Calculated properties

Calculations on the (100) face of CaBeTiPb₂ intermetallic (space group P4/nmm) (4.5 Å film) with PBE yield a mean nearest-neighbour (NN) spacing of 2.720 Å, a height difference between the highest and lowest nuclei in the film of 2.966 Å and a minimum distance between any two atoms of 2.571 Å.
Calculations on the (101̄0) face of RhCo intermetallic (space group P6₃/mmc) (9.1 Å film) with PBEsol yield a mean nearest-neighbour (NN) spacing of 2.484 Å, a height difference between the highest and lowest nuclei in the film of 8.118 Å and a minimum distance between any two atoms of 2.448 Å.